CHOH adsorbed on Mo(110) precovered with 1.7 C6H6 per nm², 1.75 nm² cell by optB88-vdW//rev-vdW-DF2 (remark: the same calculation in rev-vdW-DF2 missed its lab check on clean surfaces; an adsorbed state may be short-lived; the clean surface's cell may differ in width) → ΔE$_{ads}$ relative to the clean surface (positive = weaker adsorption) 0.12 eV